ordered SrMg0.5Cd1.5SbBi (Cm) | PET-OMat-S (machine-learned potential) | VRH shear modulus G: 14.98 GPa | Young's modulus E in the Hill approximation: 39.11 GPa | maximum zone-centre vibrational frequency of the computational cell: 211.4 cm-1 | SrMg2SbBi–SrCd2SbBi mixing energy (P3m1 endmembers as reference): -1.477 meV/atom | Hill-averaged Poisson ratio: 0.305 | isotropic aggregate VP: 2.946 km/s
YAgSnTe3 (P21/m) | PET-OMAD-S (machine-learned potential) | VRH shear modulus G: 18.71 GPa | Young's modulus E in the Hill approximation: 48.69 GPa | Hill-averaged Poisson ratio: 0.301 | isotropic aggregate VP: 3.151 km/s | transverse sound velocity vt of the polycrystalline aggregate: 1.681 km/s | Debye temperature from elastic constants: 181.6 K
WMo2S4Te2 (Cm) | PET-OMat-S+D3(BJ) (machine-learned potential) | VRH shear modulus G: 37.62 GPa | Young's modulus E in the Hill approximation: 93.31 GPa | Hill-averaged Poisson ratio: 0.240
BaPdSeS (P21/m) | r2SCAN meta-GGA | VRH shear modulus G: 16.23 GPa | Young's modulus E in the Hill approximation: 42.93 GPa | BaPdS2–BaPdSe2 mixing energy (Cmcm endmembers as reference): 4.329 meV/atom | Hill-averaged Poisson ratio: 0.323 | isotropic aggregate VP: 3.384 km/s | transverse sound velocity vt of the polycrystalline aggregate: 1.732 km/s